Calculated properties

We ran HSE06 (relaxed in HSE06) on amorphous indium zinc oxide (In:Zn = 1:1 in atomic ratio) with interstitial oxygen (site-averaged value) (remark: a learned potential made the glass; not checked against measurements, and a related check on crystals missed; the sites that gave a value needn't be typical) and found that its correlation energy U is -0.76 eV.
When a Ga atom (with a share of the trapped electrons; neighbours O at 1.96, 2.05 and 2.11 Å; nearest metal Zn at 2.54 Å; 3.35 Å from the defect) at an O vacancy (charge 0; the missing O was bonded to 2 Ga and 1 Zn; nearest metals Ga at 1.1 Å, Zn at 2.1 Å, Ga at 2.8 Å, Ga at 3.0 Å and Ga at 3.2 Å) in InGaZnO$_{4}$ in the amorphous phase is calculated with LAK ΔSCF on r2SCAN geometries (remark: not checked against measurements; a learned potential made the glass), the core-electron binding energy shift ΔCEBE of Ga 2p from the Ga mean in the defect-free film is -0.28 eV.